{"formula": "a-In–Ga–Zn–O with cation ratio In:Ga:Zn = 1:2:1", "case": "hydroxyl's O at an O vacancy holding two H (charge +2)", "xc": "LAK on r²SCAN geometries", "remark": "such values missed their lab check; a learned potential made the glass; some sites include a lasting rearrangement of the glass", "size of the quadrupole coupling C_Q of ¹⁷O (mean over 8 sites) [MHz]": 5.77, "size of the quadrupole coupling C_Q of ¹⁷O (lowest of 8 sites) [MHz]": 4.50, "size of the quadrupole coupling C_Q of ¹⁷O (highest of 8 sites) [MHz]": 7.13, "scatter (1σ) of the size of the quadrupole coupling C_Q of ¹⁷O (over 8 sites) [MHz]": 0.79}
{"formula": "amorphous In-Ga-Zn oxide (In:Ga:Zn = 10:1:1)", "case": "O atom (of those within 4 Å) whose 1s level changes most at an O vacancy (charge +2)", "xc": "r²SCAN", "remark": "such values missed their lab check; a learned potential made the glass; some sites aren't minima in HSE06; some sites include a lasting rearrangement of the glass", "size of the quadrupole coupling C_Q of ¹⁷O (mean over 33 sites) [MHz]": 3.29, "size of the quadrupole coupling C_Q of ¹⁷O (lowest of 33 sites) [MHz]": 0.53, "size of the quadrupole coupling C_Q of ¹⁷O (highest of 33 sites) [MHz]": 6.36, "scatter (1σ) of the size of the quadrupole coupling C_Q of ¹⁷O (over 33 sites) [MHz]": 1.41, "size of the quadrupole coupling C_Q of ¹⁷O (mean over the 3 sites where it's bonded to 2 In, 1 Ga and 1 Zn) [MHz]": 3.17, "size of the quadrupole coupling C_Q of ¹⁷O (mean over the 6 sites where it's bonded to 3 In) [MHz]": 4.44}
{"formula": "a-In–Ga–Zn–O with cation ratio In:Ga:Zn = 2:1:1", "case": "O atom (of those within 4 Å) whose 1s level changes most at interstitial H (charge -1)", "xc": "r²SCAN", "remark": "such values missed their lab check; a learned potential made the glass; some sites aren't minima in HSE06; some sites include a lasting rearrangement of the glass; most sites probably have a lower form", "size of the quadrupole coupling C_Q of ¹⁷O (mean over the 4 sites where it's bonded to 1 In, 1 Ga and 1 Zn) [MHz]": 4.55}
{"formula": "a-InZnO (In:Zn = 2:1)", "case": "O atom (of those within 4 Å) whose 1s level changes most at interstitial H (charge -1)", "xc": "LAK on r²SCAN geometries", "remark": "such values missed their lab check; a learned potential made the glass; some sites may ionize in a larger cell; some sites aren't minima in HSE06; some sites include a lasting rearrangement of the glass; most sites probably have a lower form", "size of the quadrupole coupling C_Q of ¹⁷O (mean over the 6 sites where it's bonded to 3 In) [MHz]": 4.11, "size of the quadrupole coupling C_Q of ¹⁷O (mean over the 10 sites where it's bonded to 3 In and 1 Zn) [MHz]": 2.52, "size of the quadrupole coupling C_Q of ¹⁷O (mean over the 4 sites where it's bonded to 4 In) [MHz]": 2.81, "size of the quadrupole coupling C_Q of ¹⁷O (mean over the 3 sites where it's bonded to 1 In and 2 Zn) [MHz]": 3.95}
{"formula": "a-GaZnO (Ga:Zn = 5:1)", "case": "O atom (of those within 4 Å) whose 1s level changes most at an O vacancy (charge 0)", "xc": "r²SCAN", "remark": "such values missed their lab check; a learned potential made the glass; some sites include a lasting rearrangement of the glass", "size of the quadrupole coupling C_Q of ¹⁷O (mean over 32 sites) [MHz]": 4.53, "size of the quadrupole coupling C_Q of ¹⁷O (lowest of 32 sites) [MHz]": 1.47, "size of the quadrupole coupling C_Q of ¹⁷O (highest of 32 sites) [MHz]": 6.00, "scatter (1σ) of the size of the quadrupole coupling C_Q of ¹⁷O (over 32 sites) [MHz]": 1.31, "size of the quadrupole coupling C_Q of ¹⁷O (mean over the 3 sites where it's bonded to 2 Ga) [MHz]": 5.20, "size of the quadrupole coupling C_Q of ¹⁷O (mean over the 14 sites where it's bonded to 2 Ga and 1 Zn) [MHz]": 4.99}
{"formula": "a-In–Ga–Zn–O with cation ratio In:Ga:Zn = 2:3:1", "case": "O atom (of those within 4 Å) whose 1s level changes most at an O vacancy holding one H (charge -1; with two electrons trapped on metals)", "xc": "LAK on r²SCAN geometries", "remark": "such values missed their lab check; a learned potential made the glass; some sites may ionize in a larger cell; some sites aren't minima in HSE06; some sites include a lasting rearrangement of the glass; most sites are probably less stable than at charge +1", "size of the quadrupole coupling C_Q of ¹⁷O (mean over 30 sites) [MHz]": 3.79, "size of the quadrupole coupling C_Q of ¹⁷O (lowest of 30 sites) [MHz]": 2.11, "size of the quadrupole coupling C_Q of ¹⁷O (highest of 30 sites) [MHz]": 6.62, "scatter (1σ) of the size of the quadrupole coupling C_Q of ¹⁷O (over 30 sites) [MHz]": 1.24, "size of the quadrupole coupling C_Q of ¹⁷O (mean over the 4 sites where it's bonded to 2 In and 1 Ga) [MHz]": 4.77, "size of the quadrupole coupling C_Q of ¹⁷O (mean over the 3 sites where it's bonded to 2 In and 2 Ga) [MHz]": 2.70}
{"formula": "a-In–Ga–Zn–O with cation ratio In:Ga:Zn = 4:2:3", "case": "hydroxyl's O at interstitial H (charge +1)", "xc": "r²SCAN", "remark": "such values missed their lab check; a learned potential made the glass; some sites aren't minima in HSE06; some sites include a lasting rearrangement of the glass", "size of the quadrupole coupling C_Q of ¹⁷O (mean over 24 sites) [MHz]": 5.23, "size of the quadrupole coupling C_Q of ¹⁷O (lowest of 24 sites) [MHz]": 3.26, "size of the quadrupole coupling C_Q of ¹⁷O (highest of 24 sites) [MHz]": 6.70, "scatter (1σ) of the size of the quadrupole coupling C_Q of ¹⁷O (over 24 sites) [MHz]": 1.05, "size of the quadrupole coupling C_Q of ¹⁷O (mean over the 4 sites where it's bonded to 3 In) [MHz]": 5.85}
{"formula": "amorphous InGaZnO4 (cooled at 3 K/ps)", "case": "O atom (of those within 4 Å) whose 1s level changes most at an O vacancy (charge +2)", "xc": "r²SCAN", "remark": "such values missed their lab check; a learned potential made the glass; some sites aren't minima in HSE06; some sites include a lasting rearrangement of the glass", "size of the quadrupole coupling C_Q of ¹⁷O (mean over 38 sites) [MHz]": 3.80, "size of the quadrupole coupling C_Q of ¹⁷O (lowest of 38 sites) [MHz]": 1.49, "size of the quadrupole coupling C_Q of ¹⁷O (highest of 38 sites) [MHz]": 6.91, "scatter (1σ) of the size of the quadrupole coupling C_Q of ¹⁷O (over 38 sites) [MHz]": 1.39, "size of the quadrupole coupling C_Q of ¹⁷O (mean over the 4 sites where it's bonded to 2 In and 2 Ga) [MHz]": 2.51, "size of the quadrupole coupling C_Q of ¹⁷O (mean over the 5 sites where it's bonded to 2 In, 1 Ga and 1 Zn) [MHz]": 2.83}